surface reaction Si3H8(ad) → SiH3SiHSiH3(ad) + H(ad) on the Si termination of tetragonal MoSi2(112) in the presence of preadsorbed Si (16.9 atoms per nm²), A = 1.24 nm² by harmonic transition-state theory on rev-vdW-DF2 (remark: this method missed its lab check on clean surfaces' barriers; the surface itself rearranges; the layer rearranges into a lower form than its reference; the layer has a lower arrangement that the search missed; counts from the reactant's rearranged layer) -> log10 of the rate constant of the forward reaction in s⁻¹ at 200 °C 8.2, log10 of the rate constant of the forward reaction in s⁻¹ at 300 °C 8.8, log10 of the rate constant of the forward reaction in s⁻¹ at 400 °C 9.2, log10(k_rev/s⁻¹) at 300 °C, per site at unit coverages -2.5
model 2 of the a-SiO2/a-InGaZnO4 interface with a nearby O vacancy and added N, a-SiO2 side of interface 2, d = 1.8 Å by DFT-r2SCAN (remark: one site in one model; not checked against measurements) -> ΔE of the passivation reaction with N2 molecules as reference, EF = midgap of a-InGaZnO4 (ΔE < 0 exothermic) 2.82 eV, energy of reaction for passivation from NH3 with 3/2 H2 given off, Fermi energy at midgap of amorphous InGaZnO4 (negative = exothermic) 3.81 eV
an isolated pair of neutral Rb and Sn atoms, lowest electronic state found, the interaction energy over the bare nuclei's repulsion by scalar-relativistic r2SCAN (remark: not checked against measurements) -> screening function at r = 2.2 Å 0.000238, screening function at r = 2.4 Å 9e-05, screening function at r = 2.6 Å -2.53e-05, screening function at r = 2.8 Å -0.000103
single adatom of Mo on Ru(0001) with one quarter of its top-layer sites taken by Co by DFT-PBEsol (remark: the added element's arrangement is assumed) -> nearest Ru neighbor distance in the transition-state geometry of the most favorable hop 2.24 angstrom, height above the topmost atom of the clean surface at the saddle point of the lowest-barrier hop 1.68 angstrom, QTAIM (Bader) charge at the saddle point of the lowest-barrier hop 0.43 e, absolute Hirshfeld spin moment of the adatom at the saddle point of the easiest hop 0.02 μB
wurtzite ZnO (space group P63mc), N on O's site next to interstitial Zn, charge +2, spin 1/2, about C1 symmetry, nucleus: Zn with 3 O at 1.91 to 2.00 Å and 1 N at 2.20 Å, 2.2 Å from the atom with the most spin by DD-PBE0 on HSE06 geometries -> ⁶⁷Zn quadrupolar coupling constant CQ 32.1 MHz, atomic spin population (Voronoi partitioning) 0.029 electrons
gas-phase dissociation InBr3(SMe2)⁺ (in loosely held pieces) → InBr2(SMe2) + Br⁺ by ωB97M-V//ωB97X-D3(BJ) (remark: not checked against measurements; DFT may falsely share the charge between the ion's pieces) -> dissociation energy at 0 K 6.01 eV
gas-phase ion-pair formation e⁻ + Ni(NMe2) → Ni⁺ + NMe2⁻ + e⁻ by CCSD(T)//ωB97X-D3(BJ) (remark: not checked against measurements; spin-contaminated) -> Eth (thermochemical, 0 K) 9.52 eV
amorphous In-Zn-O with In:Zn = 1:2, O atom (bonded to 1 In and 3 Zn; to 2 In and 3 Zn without the defect; 2.69 Å from the defect) at interstitial H (charge -1; as H on metal; nearest metals Zn at 1.5 Å, In at 2.2 Å, Zn at 2.5 Å, In at 2.6 Å and Zn at 2.8 Å) by DFT-r2SCAN (remark: such values missed their lab check; a learned potential made the glass; usually not the lowest form at this charge; includes a lasting rearrangement of the glass) -> NQCC C_Q for ¹⁷O 3.65 MHz, ηQ 0.84
non-crystalline In2O3, O atom (bonded to 4 In; 3.58 Å from the defect) at interstitial H (charge +1; as a hydroxyl; nearest metals In at 2.4 Å, In at 2.4 Å, In at 2.8 Å, In at 2.9 Å and In at 3.3 Å) by DFT-r2SCAN (remark: not checked against measurements; a learned potential made the glass; without the cell's charged background, about 0.2 eV higher per unit of positive charge; with the core hole its sign may differ) -> initial-state O 1s core-level binding energy shift relative to the O average in the defect-free film 0.44 eV, initial-state ΔBE(O 1s) vs. the same atom without the defect -0.04 eV
PtAl (space group P2_13, cubic), platinum vacancy (VPt) by PBEsol + dilute-defect thermodynamics (remark: not checked against measurements) -> effective defect formation energy in the stoichiometric compound at low temperature 1.56 eV
amorphous HfO2 film surface with an areal OH density of 6.7/nm², reaction Hf(NEtMe)4 → HfC12H32N4(H)* (in which the surface's O-H bond parts, with what it took from the surface in brackets; Hf(NEtMe)4 = tetrakis(ethylmethylamido)hafnium) at a full inhibitor layer of acetylacetone (enol) (bound by Hacac + OH* → C5H7O2* + H2O; 3.3 per nm²), supercell area of 1.19 nm² by rev-vdW-DF2//r2SCAN+rVV10 (remark: not checked against measurements; crowded by its periodic images; one patch of a glass that a learned potential made) -> energy barrier with respect to the adsorbed state 1.57 eV
CCC adsorbed on the Co/Si-terminated CoSi(100) surface by RPBE//rev-vdW-DF2 (remark: the same calculation in rev-vdW-DF2 missed its lab check) -> energy of formation from CH4(g) and H2(g) 6.86 eV
Ti2CN (space group I41/amd), interstitial Ru, an ordered alloy by DFT-r2SCAN (remark: not checked against measurements) -> Ru defect formation energy (reference: elemental bulk Ru) 8.89 eV
H-covered Si(001)-2×1, strained by −1.5% in its plane, neutral Sn atom on Si's site, 2.29 nm² cell by r2SCAN+rVV10 (remark: its k-points omit Γ, so the gap may be too wide) -> calculated gap of the thin slab with its surface states (with Sn in the sixth atomic layer) 1.27 eV, calculated gap of the thin slab with its surface states (with Sn in the ninth atomic layer) 1.26 eV
SiHCl3* decomposition to SiHCl2* + Cl* over Ni/Si-terminated NiSi(111) with 2.6 atoms/nm² of predeposited silicon, A = 1.16 nm² by optB88-vdW//rev-vdW-DF2 (remark: not checked against measurements) -> ΔrE for separately adsorbed species -0.71 eV
amorphous Si40O70 cell representing SiOₓ at x = 1.75, one H2 molecule by r2SCAN on r2SCAN+rVV10 geometries (remark: not checked against measurements; the glass is a bond-switching model) -> E_sol (most stable site, vs. free gas, < 0 if bound, median of 5 cells) -0.05 eV
AlH2I* → AlHI* + H* on Mo(110) by RPBE//rev-vdW-DF2 (remark: a bond is so stretched that an adsorbate may be little more than its pieces) -> barrier height from the adsorbed reactant to the transition state 0.07 eV
α-gallium nitride, oxygen in an interstitial position (O_i), q = -2, defect density 1×10²⁰ cm⁻³, without phonon-carrier scattering by PBEsol (partly with r2SCAN force constants) + T-matrix and Boltzmann transport (remark: the same calculation in r2SCAN missed its lab check on dopants that give free carriers; the defect's scattering is probably a little low) -> lattice thermal conductivity perpendicular to the c axis at 300 K 93.5 W m⁻¹ K⁻¹, c-axis lattice thermal conductivity κL at 300 K 91.9 W m⁻¹ K⁻¹
monocation [Cu(C2H4NO2)(H2O)4]⁺ in water solution, octahedral, doublet, ligand bound by 1 amine N and 1 carboxyl O; ligand, in any protonation state: glycinate by ωB97M-V/SMD//B3LYP-D4 with no outer waters -> ε_HOMO -10.010 eV, E(LUMO) (may correspond to a diffuse state) -0.470 eV, ΔE_solv (continuum model) -408.2 kJ mol⁻¹, dipole moment (origin at the center of mass) 18.28 D
unimolecular gas-phase decomposition of Ir(OAc)3 to Ir(OAc)2 + OAc by PBE0-D3(BJ)//ωB97X-D3(BJ) (remark: not checked against measurements) -> bond dissociation energy at 0 K 3.26 eV
HfZrO4 (space group Pc), La on Hf's site, polar orthorhombic phase, Hf and Zr in alternate (001) planes, charge +2, spin 3/2, about C1 symmetry, nucleus: Hf with 7 O at 2.01 to 2.20 Å, 2.19 Å from the atom with the most spin by DFT-HSE06 (remark: a lower, rearranged state exists; the defect's images may have set the spin's place; the isotropic part lacks core polarization) -> ¹⁷⁷Hf A-tensor eigenvalue of smallest magnitude -10.2 MHz, ¹⁷⁷Hf principal hyperfine coupling constant (middle by magnitude) -10.4 MHz, ¹⁷⁷Hf HFC principal value Aii (greatest in magnitude) -11.1 MHz
amorphous SiO2 surface with Si-CH3 species at an areal density of 4.1 nm⁻², surface C atom (bonded to 3 H, and to C of the adsorbate; 1.6 Å below the adsorbate-free surface's top heavy atom) beside reacted MeCHO (turned into C3H7O (with CH3 from the slab, on Si)), surface concentration Γ = 0.69 nm⁻² by HSE06 ΔSCF on r2SCAN+rVV10 geometries (remark: its lab check passed, but had no case like this; one small patch, and a learned potential made the glass; other products may be lower) -> EB(C 1s) (adsorbate-free surface E_vac = 0, calibrated to one experimental line) 289.32 eV
silicon nitride (space group P6_3/m, hexagonal), β-Si3N4 structure, uniaxial compression along [2-1-10], all other stress components relaxed by DFT-r2SCAN -> transverse strain ε⊥ orthogonal to [0001] and the load under an applied compressive strain of 0.8% 0.3 %, transverse strain ε⊥ orthogonal to [0001] and the load under an applied compressive strain of 2% 0.8 %, transverse strain ε⊥ orthogonal to [0001] and the load under an applied compressive strain of 4% 1.7 %, transverse strain ε⊥ orthogonal to [0001] and the load under an applied compressive strain of 6% 2.5 %, transverse strain ε⊥ orthogonal to [0001] and the load under an applied compressive strain of 8% 3.3 %, transverse strain ε⊥ orthogonal to [0001] and the load under an applied compressive strain of 10% 4.0 %
ferroelectric t-PbZr0.5Ti0.5O3(001) (P4mm) between (001)-oriented platinum plates with no voltage across them, 17 cation planes thick, ending in (Zr,Ti)O2, ordered alloy, fcc Pt strained to fit the film, abrupt single-domain model, at the interface that the polarization points toward by r2SCAN+rVV10 (remark: not checked against measurements) -> distance between the film's outermost cation plane and the first electrode plane 2.17 angstrom, buckling of the first electrode layer 0.00 angstrom, Bader charge per unit area of the electrode half nearer the interface -2.54 e/nm², mean QTAIM charge of the outermost O atoms in the film -1.22 e, height of the film's outermost O atom relative to its last cation plane -0.44 angstrom
bimolecular gas-phase abstraction step H + SiH2I2 → SiH2I + HI by ωB97X-D3(BJ) -> ΔS_rxn at 298 K and 1 bar 49.1 J/(mol K), zero-point energy correction to the reaction enthalpy 6.2 kJ mol⁻¹
the reaction TiBr4* + AlI2* → AlBrI2* + TiBr3* on Al-terminated Al3Ti(110) by harmonic transition-state theory on RPBE//rev-vdW-DF2 (remark: the program warned about an electronic state; further bonds break past the saddle) -> log10 of the forward rate constant in s⁻¹ at 200 °C, per site at unit coverages 8.4, log10 of the forward rate constant in s⁻¹ at 300 °C, per site at unit coverages 9.2, log10 of the forward rate constant in s⁻¹ at 400 °C, per site at unit coverages 9.7, log10(k_rev/s⁻¹) at 300 °C, per site at unit coverages 9.2
the gas-phase dissociation Pt(MeCp)Me2⁺ → PtMe2 + MeCp⁺ by ωB97M-V//ωB97X-D3(BJ) (remark: not checked against measurements; a ground state's spin is unsure) -> dissociation energy at 0 K 3.62 eV
clean (100)-oriented TiN surface, SiH3(NSi2H6) adsorbed, A = 1.16 nm², P = 10 Pa by transition-state theory on rev-vdW-DF2//r2SCAN+rVV10 (remark: not checked against measurements) -> log10 of the equilibrium site occupancy (fraction of sites) by the intact molecule at 250 °C, neglecting reactions -2.0
an isolated pair of neutral Sr and Zr atoms, lowest electronic state found, spin-unrestricted by scalar-relativistic Hartree-Fock (remark: unlike r2SCAN's) -> twice the total spin projection (2S_z) at 1.1 Å 4, twice the total spin projection (2S_z) at 1.2 Å 4
WCl3(NH2) → WCl2(NH2) + Cl (gas phase) by r2SCAN-D4//ωB97X-D3(BJ) (remark: not checked against measurements) -> bond dissociation energy at 0 K 3.89 eV
amorphous multicomponent oxide with In, Ga and Zn cations in a mole ratio of 2:2:1, Zn atom (bonded to 5 O; 3.14 Å from the defect) at interstitial H (charge +1; as a hydroxyl; nearest metals Ga at 2.5 Å, Zn at 2.6 Å, In at 2.8 Å, In at 2.8 Å and In at 3.0 Å) by HSE06 on r2SCAN geometries (remark: such values missed their lab check; a learned potential made the glass) -> C_Q(⁶⁷Zn) 8.7 MHz
bare (0001) surface of α-Al2O3, surface O atom (bonded to 3 Al, and to Ti of the adsorbate; 0.1 Å below the adsorbate-free surface's top heavy atom; O-Al 1.79 to 1.98 Å, O-adsorbate Ti 2.19 Å) beside intact adsorbed TiCl4, surface concentration Γ = 0.73 nm⁻² by r2SCAN on r2SCAN+rVV10 geometries (remark: partly dissociated, with a bond stretched by over 18%) -> net Bader charge of the oxygen atom in the ground state -1.57 e, Bader charge on core-ionised O, counting the hole's positive charge -0.94 e